Simulation summary

Compound  Symmetry  Case  Functional  Remark  Result
C (carbon)  Fd-3m  O interstitial, charge 0, C2 symmetry, local vibrational mode: the 2nd highest of 2 found about its light atoms, mostly of atoms other than the defect's O  PBEsol at r2SCAN's lattice  -  harmonic wavenumber ν̃ 1444 cm^-1
the gas-phase dissociative electron attachment e⁻ + IrCp(C2Me2) → Ir(C2Me2) + Cp⁻  -  C2Me2: 2-butyne  B2GP-PLYP-D3(BJ)//ωB97X-D3(BJ)  not checked against measurements  thermochemical threshold at 0 K 3.23 eV